LiBiO2(OH)2 in P1 by DFT-HSE06 → calculated energy gap 2.86 eV
Li5AlF8 in Pmc21 by DFT-r2SCAN → calculated energy gap 8.77 eV
FrRb11(OCN)11(SCN) in P1 by r2SCANh → calculated energy gap 5.57 eV
RbKSi2 in P23 by DD-r2SCANH with spin-orbit coupling → calculated energy gap 2.29 eV